PBEsol predicts that CsLiTeBr4Cl2 (C2) (remark: doubtful) has a harmonic mean of the directional hole effective masses of 5.502 m0. r2SCAN gives tetragonal MoBaO4 (uniaxial [100] strain of +3%) a harmonic mean of the directional hole effective masses of 3.087 m0, a strain-induced change in total energy of 2.272 meV atom⁻¹ and a uniaxial stress (tension positive) of 1.567 GPa.